diffusion of the pair of substitutional Al and a vacancy on Si sites in bulk tetragonal WSi2 by PBEsol (remark: the same calculation in r2SCAN missed its lab check) => migration energy 0.67 eV
Pd2Si (space group P-62m, #189), Pt diffusing by the vacancy mechanism, substituting for Pd, as a complex with a vacant Pd site by optB86b-vdW on r2SCAN geometries (remark: not checked against measurements; activation energies built on it missed their lab check) => migration energy along [001] 1.14 eV, upper limit on the migration energy for diffusion in all three dimensions 1.39 eV, maximum saddle-point energy of the dopant-moving jumps, with the lowest dopant–vacancy pair as zero 1.00 eV
NbC (space group Fm-3m, #225), K diffusing by the vacancy mechanism, substituting for Nb, as a complex with a vacant Nb site by r²SCAN (remark: not checked against measurements; an upper bound; activation energies built on it missed their lab check) => activation energy for migration in three dimensions 4.27 eV, maximum saddle-point energy of the dopant-moving jumps, with the lowest dopant–vacancy pair as zero 2.93 eV
Ru2Al3 (space group I4/mmm, #139), La diffusing by the vacancy mechanism, substituting for Al, as a complex with a vacant Al site by optB86b-vdW on r2SCAN geometries (remark: not checked against measurements; activation energies built on it missed their lab check) => migration energy in the (001) plane 2.38 eV, upper limit on the migration energy for diffusion in all three dimensions 4.29 eV, maximum saddle-point energy of the dopant-moving jumps, with the lowest dopant–vacancy pair as zero 2.38 eV
HfN (space group Fm-3m), Nb migration by the vacancy mechanism, on Hf's site, paired with a vacancy of Hf by optB86b-vdW on r2SCAN geometries (remark: not checked against measurements; activation energies built on it missed their lab check) => activation energy for migration in three dimensions 4.61 eV, maximum saddle-point energy of the dopant-moving jumps, with the lowest dopant–vacancy pair as zero 4.61 eV
BN (space group F-43m), S migration by the interstitial mechanism, path: the lowest for long-range travel, charge +2 by r²SCAN (remark: a change of spin could lower the barrier; not checked against measurements) => migration barrier 4.87 eV
diffusion of the pair of substitutional S and a vacancy on Ti sites along the (011) twin boundary in C54 TiSi2, cell setting with a < b < c by RPBE (remark: not checked against measurements; a path might leave an antisite behind) => migration energy along [100] 3.39 eV, migration energy along [01-1] 2.64 eV
substitutional Mn–V_Ru pair diffusion along the Σ3 (112)[1-10] symmetric tilt grain boundary in CsCl-type RuAl by PBEsol (remark: not checked against measurements) => migration energy along [1-10] 2.36 eV
Ni2Al3 (space group P-3m1, #164), vanadium diffusing by the vacancy mechanism, substituting for Ni, as a complex with a vacant Ni site by optB86b-vdW on r2SCAN geometries (remark: not checked against measurements; an upper bound; activation energies built on it missed their lab check) => migration energy in the (001) plane 2.36 eV, upper limit on the migration energy for diffusion in all three dimensions 3.14 eV, maximum saddle-point energy of the dopant-moving jumps, with the lowest dopant–vacancy pair as zero 1.81 eV
TiB2 (space group P6/mmm, #191), Mn diffusing by the vacancy mechanism, substituting for Ti, as a complex with a vacant Ti site by r²SCAN (remark: not checked against measurements; activation energies built on it missed their lab check) => migration energy in the (001) plane 5.52 eV, upper limit on the migration energy for diffusion in all three dimensions 8.71 eV, maximum saddle-point energy of the dopant-moving jumps, with the lowest dopant–vacancy pair as zero 3.21 eV
Ta2AlC (space group P63/mmc, #194), Hf diffusing by the vacancy mechanism, initial configuration Hf on Al site plus V(Al), ground-state pair has Hf shifted to the Ta site by PBEsol on r2SCAN geometries (remark: not checked against measurements; activation energies built on it missed their lab check) => migration energy in the (001) plane 1.24 eV, maximum saddle-point energy of the dopant-moving jumps, with the lowest dopant–vacancy pair as zero 1.24 eV
Ti2CN (space group I41/amd, #141), Na hopping between interstitial positions, chemically ordered alloy by optB86b-vdW on r2SCAN geometries (remark: not checked against measurements) => activation energy for migration in three dimensions 0.66 eV, highest saddle-point energy along the Na diffusion path relative to bulk Na 10.38 eV
TaN (space group P-62m, #189), Si hopping between interstitial positions by RPBE on r2SCAN geometries (remark: not checked against measurements; a lower path may be missing) => migration energy along [001] 3.27 eV, upper limit on the migration energy for diffusion in all three dimensions 3.46 eV, interstitial migration energy Em along a path that never takes a substitutional site 1.00 eV
Zr (space group P63/mmc), Nb migration by the vacancy mechanism, on Zr's site, paired with a vacancy of Zr by RPBE on r2SCAN geometries (remark: not checked against measurements) => migration energy in the (001) plane 0.67 eV, upper limit on the migration energy for diffusion in all three dimensions 0.77 eV, maximum saddle-point energy of the dopant-moving jumps, with the lowest dopant–vacancy pair as zero 0.67 eV, Eb(solute–vacancy), with Eb > 0 for attraction 0.07 eV
wurtzite BeO, Ni hopping between interstitial positions, path: the lowest for long-range travel within one plane, charge 0 by r²SCAN (remark: not checked against measurements) => migration barrier 0.46 eV
IrSi (space group Pnma), Ni migration by the vacancy mechanism, on Si's site, paired with a vacancy of Si, axes b < a < c by PBEsol on r2SCAN geometries (remark: not checked against measurements; an upper bound; activation energies built on it missed their lab check) => migration energy along [010] 0.52 eV, upper limit on the migration energy for diffusion in all three dimensions 1.70 eV, maximum saddle-point energy of the dopant-moving jumps, with the lowest dopant–vacancy pair as zero 0.29 eV
cassiterite (SnO2), vacancy-assisted diffusion of substitutional Hf on Sn sites, path: the lowest for long-range travel along one line, charge -4 by HSE06 (remark: depends on the cell's size; not checked against measurements) => migration barrier 3.59 eV, migration volume ΔVm = ∂Em/∂P 1.7 Å³, rate of change of the diffusion barrier with equibiaxial tensile strain in the (001) plane -61 meV/%, smallest signed change in migration barrier per unit tensile strain over all orientations, uniaxial stress along [100] -81 meV/%, max. dE_m/dε over orientations (uniaxial stress ∥ [100], tensile ε > 0) 55 meV/%
CaF2 (space group Fm-3m, #225), vacancy-assisted diffusion of substitutional Li on Ca sites, path: the lowest for long-range travel, charge -3 by HSE06 (remark: the pair may not be bound; not checked against measurements) => migration barrier 1.62 eV, migration volume ΔVm = ∂Em/∂P 8.3 Å³, lowest slope of migration energy vs. tensile biaxial strain in the (001) plane among hop orientations -150 meV/%, rate of change of the diffusion barrier with equibiaxial tensile strain in the (001) plane, highest value over orientations 37 meV/%, smallest signed change in migration barrier per unit tensile strain over all orientations, uniaxial stress along [110] -66 meV/%, max. dE_m/dε over orientations (uniaxial stress ∥ [110], tensile ε > 0) 59 meV/%
V2N (space group P-31m, #162), Ti hopping between interstitial positions by PBEsol on r2SCAN geometries (remark: not checked against measurements; a lower path may be missing) => activation energy for migration in three dimensions 1.51 eV, highest saddle-point energy along the Ti diffusion path relative to bulk Ti 6.20 eV, interstitial migration energy Em along a path that never takes a substitutional site 1.06 eV
diffusion of the Al vacancy in bulk θ-CuAl2 by RPBE (remark: the same calculation in r2SCAN missed its lab check) => migration energy 0.51 eV
rock-salt ZrN (space group Fm-3m), Ge migration by the vacancy mechanism, path: the lowest for long-range travel, on Zr's site, paired with a vacancy of Zr by RPBE (remark: not checked against measurements) => migration barrier 2.90 eV
diffusion of the interstitial Cu along the Σ11 (113)[1-10] symmetric tilt grain boundary in rock-salt TiN by RPBE (remark: not checked against measurements; a path might leave an antisite behind) => migration energy along [33-2] 2.74 eV, migration barrier along the easiest direction, referenced to bulk -0.42 eV, migration barrier in the easiest direction minus the bulk's, plus the segregation energy -7.31 eV
MgO (space group Fm-3m, #225), Pt hopping between interstitial positions, path: the lowest for long-range travel, charge 0 by r²SCAN (remark: not checked against measurements) => migration barrier 0.91 eV, migration volume ΔVm = ∂Em/∂P 0.4 Å³, lowest slope of migration energy vs. tensile biaxial strain in the (001) plane among hop orientations -40 meV/%, rate of change of the diffusion barrier with equibiaxial tensile strain in the (001) plane, highest value over orientations 64 meV/%, smallest signed change in migration barrier per unit tensile strain over all orientations, uniaxial stress along [110] -36 meV/%, max. dE_m/dε over orientations (uniaxial stress ∥ [110], tensile ε > 0) 65 meV/%
AuAl2 (space group Fm-3m, #225), Ru diffusing by the vacancy mechanism, substituting for Al, as a complex with a vacant Al site by RPBE on r2SCAN geometries (remark: not checked against measurements; an upper bound; activation energies built on it missed their lab check) => activation energy for migration in three dimensions 2.35 eV, maximum saddle-point energy of the dopant-moving jumps, with the lowest dopant–vacancy pair as zero 1.97 eV
MoP (space group P-6m2, #187), vanadium diffusing by the vacancy mechanism, substituting for Mo, as a complex with a vacant Mo site by RPBE on r2SCAN geometries (remark: not checked against measurements; activation energies built on it missed their lab check) => migration energy in the (001) plane 3.81 eV, upper limit on the migration energy for diffusion in all three dimensions 5.07 eV, maximum saddle-point energy of the dopant-moving jumps, with the lowest dopant–vacancy pair as zero 2.91 eV
NbN (space group P-6m2, #187), Hf diffusing by the vacancy mechanism, substituting for Nb, as a complex with a vacant Nb site by r²SCAN (remark: not checked against measurements; activation energies built on it missed their lab check) => migration energy in the (001) plane 3.12 eV, upper limit on the migration energy for diffusion in all three dimensions 3.33 eV, maximum saddle-point energy of the dopant-moving jumps, with the lowest dopant–vacancy pair as zero 2.67 eV
ScAl (space group Pm-3m, #221), Re diffusing by the vacancy mechanism, substituting for Al, as a complex with a vacant Al site by r²SCAN (remark: not checked against measurements; activation energies built on it missed their lab check) => activation energy for migration in three dimensions 3.06 eV, maximum saddle-point energy of the dopant-moving jumps, with the lowest dopant–vacancy pair as zero 3.06 eV
α-quartz GeO2 (space group P3121, #152), Sb hopping between interstitial positions, path: the lowest for long-range travel along one line, charge +3 by r²SCAN (remark: not checked against measurements) => migration barrier 0.86 eV
Nb2N (space group P-31m, #162), Mg hopping between interstitial positions by RPBE on r2SCAN geometries (remark: not checked against measurements) => migration energy in the (001) plane 1.28 eV, activation energy for migration in three dimensions 1.44 eV, highest saddle-point energy along the Mg diffusion path relative to bulk Mg 7.85 eV
Re (space group P63/mmc, #194), Na diffusing by the vacancy mechanism, substituting for Re, as a complex with a vacant Re site by r²SCAN (remark: not checked against measurements) => migration energy in the (001) plane 1.60 eV, upper limit on the migration energy for diffusion in all three dimensions 1.75 eV, maximum saddle-point energy of the dopant-moving jumps, with the lowest dopant–vacancy pair as zero 0.29 eV, Eb(solute–vacancy), with Eb > 0 for attraction 0.46 eV
ZrSi2 (space group Cmcm, #63), Ir diffusing by the vacancy mechanism, on Zr's site, paired with a Zr vacancy, axes c < a < b by PBEsol on r2SCAN geometries (remark: not checked against measurements; an upper bound; activation energies built on it missed their lab check) => migration energy along [100] 3.76 eV, upper bound on Em for in-plane migration in (010) 4.03 eV, maximum saddle-point energy of the dopant-moving jumps, with the lowest dopant–vacancy pair as zero 1.98 eV
Nb4N3 (space group I4/mmm, #139), Au diffusing by the vacancy mechanism, substituting for Nb, as a complex with a vacant Nb site by PBEsol on r2SCAN geometries (remark: not checked against measurements; a lower resting form in this method isn't counted; activation energies built on it missed their lab check) => migration energy in the (001) plane 3.75 eV, upper limit on the migration energy for diffusion in all three dimensions 4.78 eV, maximum saddle-point energy of the dopant-moving jumps, with the lowest dopant–vacancy pair as zero 1.93 eV